Simulation summary

According to r²SCAN, orthorhombic Sc$_{2}$Co$_{2}$Ga (Immm, no. 71) has an intraband plasma frequency of 2.96 eV, a r.m.s. Fermi speed of 2.98 ×10⁵ m/s, a ρ$_{0λ}$ product of 19.3 ×10⁻¹⁶ Ω m², an ω$_{p}$,min of 1.83 eV, a plasma frequency along the direction where it is highest of 4.22 eV and a ρλ along the most favorable axis of 10.9 ×10⁻¹⁶ Ω m². At the r²SCAN level, monoclinic CaAgIn$_{3}$ (P2$_{1}$/m, no. 11) shows a bare conduction-electron plasma energy E$_{p}$ of 4.77 eV, a smallest eigenvalue of the unscreened plasma frequency tensor of 3.26 eV, a lowest plasmon frequency of 11.04 eV, a −Re(ε)/Im(ε) at a wavelength of 633 nm of 0.44, an opaque-surface solar absorptance α$_{sol}$ of 31 % and a VLT (10 nm film) of 17 %. According to r²SCAN, orthorhombic RhAs (Pnma, no. 62) has an average volume of rhodium atoms by Bader partitioning of 15.4 Å^3 and an average volume of arsenic atoms by Bader partitioning of 15.9 Å^3. At the r²SCAN level, CaHf2Pd9 (P4/mmm) shows a 5d orbital population per Hf atom (occupied states) of 2.7, a Hf 5d-band center vs. E$_{F}$ (occupied states) of -3.18 eV, a 4d orbital population per Pd atom (occupied states) of 9.4 and a Pd 4d-band center vs. E$_{F}$ (occupied states) of -2.83 eV. According to r²SCAN+rVV10, TlAsP2Se6 (P21) has a V/N of 27 Å³/atom. At the r²SCAN level, tetragonal CuAu$_{6}$Sb (P4/mmm, no. 123) shows a bare conduction-electron plasma energy E$_{p}$ of 6.00 eV, a −Re(ε)/Im(ε) at a wavelength of 633 nm of 0.99, an opaque-surface solar absorptance α$_{sol}$ of 27 %, a VLT (10 nm film) of 31 %, a spectral extent of optical hyperbolicity of 0.00 eV and a mean imaginary dielectric constant ε₂ due to interband transitions at wavelengths of 800 to 2500 nm of 57. According to HSE, monoclinic Ba$_{3}$Cu$_{2}$Al$_{2}$F$_{16}$ (P2$_{1}$, no. 4) has a computed minimum vertical gap between the valence and conduction bands of 5.09 eV. According to r²SCAN, monoclinic LiCuMg$_{2}$O$_{4}$ (C2/c, no. 15) has a minimum Cu–O interatomic distance of 1.86 Å, a minimum Li–O interatomic distance of 1.97 Å and a minimum Mg–O interatomic distance of 2.01 Å. At the r²SCAN level, cubic LuCu$_{6}$O$_{8}$Br (Fm-3m, no. 225) shows an electronic DOS at the Fermi energy of 0.12 per eV per atom. At the r²SCAN+U shifted to the HSE06 gap level, orthorhombic CaV$_{2}$O(PO$_{4}$)$_{2}$ (Pnma, no. 62) shows a RI (long-wavelength limit) of 1.78, a high-frequency relative permittivity of 3.18, a real refractive index (589 nm) of 1.82, a long-wavelength birefringence of 0.038, a birefringence at 589 nm of 0.037 and a direct absorption onset at α = 1 μm⁻¹ of 2.88 eV. According to r²SCAN, orthorhombic RbMgScF$_{6}$ (Imma, no. 74) has an average volume of rubidium atoms by Bader partitioning of 30.1 Å^3, an average volume of magnesium atoms by Bader partitioning of 4.4 Å^3, an average volume of scandium atoms by Bader partitioning of 8.0 Å^3 and an average volume of fluorine atoms by Bader partitioning of 16.2 Å^3. According to r²SCAN, tetragonal CoNi$_{3}$Pt$_{12}$ (P4/mmm, no. 123) has a size of the spin moment per cobalt atom with spin-orbit interaction included of 2.29 Bohr magnetons, a size of the spin moment per nickel atom with spin-orbit interaction included of 0.99 Bohr magnetons, a size of the spin moment per platinum atom with spin-orbit interaction included of 0.23 Bohr magnetons and a net spin moment with SOC of 7.64 μB per formula unit.